Calculated properties

| Formula | Symmetry | Case | Method | Eb (> 0 is attractive) for Si_Hf⁰ + Si_Hf⁺¹ -> (Si_Hf–Si_Hf)⁺¹ [eV] | Eb (> 0 is attractive) for Si_Hf⁰ + Si_Hf⁰ -> (Si_Hf–Si_Hf)⁰ [eV] | Eb (> 0 is attractive) for Si_Hf⁻¹ + Si_Hf⁻¹ -> (Si_Hf–Si_Hf)⁻² [eV] |
|---|---|---|---|---|---|---|
| o-hafnium(IV) oxide | Pca2₁ | Si_Hf–Si_Hf pair | HSE | 1.07 | 0.94 | 1.81 |